The (332) face of Mo2Si in No. 140 was studied in r²SCAN, where its work function equals 4.38 eV.
The (100) face of Li4BaPd2 in No. 139 was studied in r²SCAN, where its work function equals 2.78 eV.
Within r²SCAN, the (111) face of Sc5O in No. 15 is found to have a work function of 3.40 eV.
The (110) face of TiWRe in No. 99 was studied in r²SCAN, where its work function equals 4.73 eV.
The (30-1) surface of La5Au2 in C2/c was studied in r²SCAN, where its work function equals 2.82 eV.
The (001) face of tetragonal Nb5Ge3 was studied in r²SCAN, where its work function equals 3.78 eV.
The (10-11) face of Ac2Ga2Te in No. 166 was studied in r2SCAN+rVV10, where its work function equals 2.61 eV.
The (001) face of Sc4Ni2In5 in No. 10 (non-spin-polarized) was studied in r²SCAN, where its work function equals 4.00 eV.